Computed values

formula; symmetry; method; spin-alignment-induced bandgap narrowing in HSE06 [eV]; FM-state bandgap (HSE06) [eV]
RbCrF4; P4/mbm; HSE06; 0.64; 4.36
Na2FeInO4; P2/m, No. 10; HSE06; 0.05; 3.19
manganese dibromide; R-3m, No. 166; HSE06; 0.60; 3.88
K2FeF4; I4/mmm; HSE06; 0.38; 3.20
LaVO3; C2/c; HSE06; 0.49; 2.29
O3-sodium chromite; R-3m, No. 166; HSE06; 0.49; 4.40
CsCrF4; P-62m, No. 189; HSE06; 0.74; 4.33
α-MnS; Fm-3m; HSE06; 2.11; 0.76